DFT results

crystal & symmetry & case & functional & remark & result \\
\hline
ferroelectric orthorhombic zirconia & - & C$_\text{Zr}$ & r²SCAN with HSE06 band edges + a polaron self-interaction correction & such peaks were too low in GaN & emission peak if radiative (electron capture at charge +1) 3.42 eV \\
clean Cu(111) & - & reaction HfCpCl3 → Hf(C5H5)Cl2* + Cl* (HfCpCl3 = trichloro(cyclopentadienyl)hafnium) at a full inhibitor layer of butanethiol (bound by BuSH → C4H9S* + ½ H2; 6.1 per nm²), 1.48 nm² cell, gas at 10 Pa & transition-state theory on rev-vdW-DF2//r²SCAN+rVV10 & not checked against measurements; a surface atom is drawn up, over an unknown barrier; from a constrained structure, not a true saddle; its electronic state is in doubt; with estimated vibrations & log10 of the rate constant of the reaction from the adsorbed state in s⁻¹ (250 °C) -22.9 \\
gas-phase dissociative ionization e⁻ + Ni(MeCp)F → Ni(MeCp)⁺ + F + 2 e⁻ & - & - & PBE0-D3(BJ)//ωB97X-D3(BJ) & not checked against measurements; a ground state's spin is unsure & thermochemical threshold energy at 0 K 11.77 eV \\
Si–F bond-breaking reaction of Si(SiH$_{3}$)$_{3}$–F, a cluster model for Si following halogen-based etching, with OH⁻(aq) & - & 1 further explicit water, etchant at 1 mol/L, associative path & LC-ωPBE-D3(BJ)/SMD//B3LYP-D4 & this method missed its lab check; rough, as its top isn't a saddle; with so few waters the separated reactants lie too high, so the etchant seems too reactive & Gibbs energy barrier at 25 °C (largest rise from the reactants or any minimum reached first) 31.8 kJ/mol; log10 of the Eyring rate per bond in s⁻¹ (25 °C, 1 mol/L of etchant) 7.2 \\
polar orthorhombic (Pca21) ZrO2 with La on 12.5% of the cation sites and compensating vacancies on 3.12% of the O sites, with the dopants clustered on neighbouring sites & - & stress-free, Zr28La4O62 cell & r²SCAN+rVV10 & the polar phase is strongly distorted & volume per cation site 35.28 Å³; mean polar displacement of the anions from their fluorite sites 0.206 Å \\
Ge:Te (Fd-3m, [Te] = 2.0×10²⁰ cm⁻³, 0.463% of Ge sites) & - & periodic array of neutral dopants, at the undoped r2SCAN lattice, no spin-orbit coupling, conduction band edge taken at L & TASK on r²SCAN geometries & not checked against measurements; its carriers are neither clearly free nor bound & shift of the valence band edge on doping (aligned at the host's cores) -0.032 eV; spectral weight kept by the valence band edge 99 %; share of the valence band edge on Te 0.6 %; spin splitting of the valence band edge (minority minus majority) 0.003 eV; shift of the conduction band edge on doping (aligned at the host's cores) -0.060 eV; spectral weight kept by the conduction band edge 92 % \\
rock salt GaN with In on 25% of the cation sites & - & stress-free, one quasi-random Ga36In12N48 cell & HSE06 on r²SCAN+rVV10 geometries & not checked against measurements & highest filled level relative to the wurtzite phase's (aligned at the anions) 0.15 eV; lowest empty level relative to the wurtzite phase's (aligned at the anions) 0.06 eV \\
clean Si(100)-p(2×2) with buckled dimers & - & Cl atom (bonded to Si of the surface) of reacted SiH2Cl2 (split into ClH2Si (on Si) and Cl (on Si)), coverage 0.85 per nm² & PBEsol ΔSCF on r²SCAN+rVV10 geometries & not checked against measurements; other products may be lower & core-level Cl 2p3/2 binding-energy shift (relative to Cl bonded to Si in gaseous SiH2Cl2) -2.46 eV \\
reaction Ti(NH2)(Cp)* → Ti(Cp)* + NH2* on N/Ti-terminated TiN(100) & - & - & rev-vdW-DF2 & this method missed its lab check & activation barrier from the adsorbed reactant 1.86 eV \\
molybdenum disilicide & I4/mmm & cleavage on the (100) plane, C11b structure, with a stepped cut in a cell of 3.20 × 15.63 Å & r²SCAN+rVV10 on r²SCAN geometries & not checked against measurements & relaxed work of separation (both faces together, for the lowest structure found in r2SCAN) 5.92 J/m² \\
reaction Ru(EtCp)2* → Ru(EtCp)* + (EtCp)* on Ru(0001) precovered with 10.1 H per nm² & - & 1.59 nm² cell & r²SCAN+rVV10//rev-vdW-DF2 & the same calculation in rev-vdW-DF2 missed its lab check on clean surfaces' barriers; the search may have missed a lower arrangement of the layer; any barrier to entering the layer is left out; DFT didn't follow the whole path & energy of the transition state relative to the gas-phase reactant -0.06 eV \\
adsorbate-free m-HfO$_{2}$(001) & - & etch step CHF3(g) → CHF2 (on 1 Hf and 1 O) + F (on 2 Hf) (CHF3 breaking its C-F bond), 1.06 nm² cell & rev-vdW-DF2//r²SCAN+rVV10 & not checked against measurements; the surface is metastable, as it has a lower form & activation barrier (from the adsorbed state) 0.66 eV; transition-state energy (relative to the separated reactants) 0.20 eV; reverse barrier 3.03 eV; overall barrier (largest rise from any state to a later one) 0.66 eV \\